Simulation summary

| Formula | Method | Remark | Electronic reaction energy [eV] | Reaction free energy with each gas at 1 bar (200 °C) [eV] | Reaction free energy with each gas at 1 bar (300 °C) [eV] | Reaction free energy with each gas at 1 bar (400 °C) [eV] |
|---|---|---|---|---|---|---|
| RuF5(g) + 5/2 H2O(g) → Ru(s) + 5/4 O2(g) + 5 HF(g) | r²SCAN+rVV10//rev-vdW-DF2 | this method missed its lab check, putting depositions too far uphill | 2.16 | 0.40 | 0.07 | -0.27 |
| reaction Mo(CH2CHCH2)Cp(CO)2(g) + 9 O2(g) → Mo(s) + 10 CO2(g) + 5 H2(g) | rev-vdW-DF2 | this method missed its lab check, putting depositions too far uphill | -36.32 | -39.47 | -40.00 | -40.55 |